LC-ωPBE-D3(BJ)/SMD//B3LYP-D4 predicts that the Si–O bond-breaking reaction of the HF₂⁻ anion with the titanium silicate cluster Si(OH)₃-OTi(OH)₃ in water (3 additional explicit water molecules, 1 M etchant, associative mechanism) (remark: this method missed its lab check; includes the metal's uptake of water; the metal may hold too few waters; forms with a further bridge, which can be much lower, were left out) has a free energy of the pre-reaction complex with respect to the isolated reactants at 25 °C of -5.2 kJ mol⁻¹, a G_rel of the 1st TS (forming Si–F bond, 25 °C, zero at separated reactants) of 33.9 kJ mol⁻¹, a Gibbs energy of the addition intermediate at 25 °C measured from the isolated reactants of 7.4 kJ mol⁻¹, a ΔG_TS2 relative to the free reactants (Si-O breaking, T = 25 °C) of 28.7 kJ mol⁻¹ and a ΔG_PC relative to isolated reactants (T = 25 °C) of 6.3 kJ mol⁻¹.